First-principles data

formula & symmetry & case & theory & result \\
\hline
ordered AlAs$_{0.75}$Sb$_{0.25}$ & Pmm2 & -2.4% (100) biaxial strain, out-of-plane dimension fixed & PET-MAD-S 1.6 (machine-learned potential) & elastic strain energy 13.92 meV per atom; mean in-plane normal stress in the tension-positive convention -4.001 GPa \\
BaPbS$_2$ & R$\bar{3}$m & - & SevenNet-0 (machine-learned potential) & atomic volume 30.3 Å³/atom \\